When FeNiTlTe2 (F222, orthorhombic) is calculated with DFT (PBEsol), the total magnetic moment per atom is 0.49 Bohr magnetons per atom.

We ran DFT (PBE) on CoFe (Cmmm) and found that its total magnetic moment per atom is 2.22 Bohr magnetons per atom. Experiment gives CoFe (Pm-3m) a saturation moment per atom of 2.4 μB (nearly complete atomic order).

We ran DFT (r2SCAN) on CaMnSn (P4/nmm, tetragonal) (remark: not the ground state) and found that its total magnetic moment per atom is 1.43 Bohr magnetons per atom.

When Fe2AsCl (P4mm, tetragonal) is calculated with DFT-LDA, the total magnetic moment per atom is 1.17 Bohr magnetons per atom.

We ran vdW-DF-cx on a (11-20) surface slab of CoPt (about 8 Å thick ({110} on the underlying cubic axes)) and found that its total magnetic moment per atom is 1.13 Bohr magnetons per atom.

We ran DFT (PBEsol) on the (001) surface plane of MnAu2 (I4/mmm, tetragonal) (4.3 Å film) and found that its total magnetic moment per atom is 1.48 Bohr magnetons per atom.

When Ru9Hg3BC2 (P-3m1, trigonal) is calculated with AM05, the total magnetic moment per atom is 0.00 Bohr magnetons per atom.

When the (010) surface plane of TiRuO4 (Cmmm, orthorhombic) (10.0 Å film) is calculated with DFT (r2SCAN), the total magnetic moment per atom is 0.33 Bohr magnetons per atom.

We ran DFT (PBE) on the (110) surface of CoNi4Al5 (P4/m) (4.6 Å film) and found that its total magnetic moment per atom is 0.02 Bohr magnetons per atom.

We ran DFT (PBEsol) on the (110) surface plane of CoCuAl2 (P4/mmm, tetragonal) (8.2 Å film) and found that its total magnetic moment per atom is 0.08 Bohr magnetons per atom.

We ran DFT (PBEsol) on a (110) film of NiPt (about 12 Å thick ({100} on the underlying cubic axes), with Si for the outermost Pt) and found that its total magnetic moment per atom is 0.17 Bohr magnetons per atom.

When FePd2Pt (Fmmm, orthorhombic) is calculated with DFT-LDA, the total magnetic moment per atom is 0.96 Bohr magnetons per atom.

When the (110) surface of Ti2MnCo (P4/mmm) (8.4 Å film) is calculated with DFT (PBE), the total magnetic moment per atom is 0.26 Bohr magnetons per atom.

When Na4MnNiCl8 (P2/m, monoclinic) is calculated with revPBE, the total magnetic moment per atom is 0.50 Bohr magnetons per atom.

When the (10-10) surface of MnFeTe2 (P-3m1) (14.1 Å film) is calculated with DFT-LDA, the total magnetic moment per atom is 1.15 Bohr magnetons per atom.

We ran DFT (r2SCAN) on BaSrFe4P3Br3 (Amm2) and found that its total magnetic moment per atom is 1.01 Bohr magnetons per atom.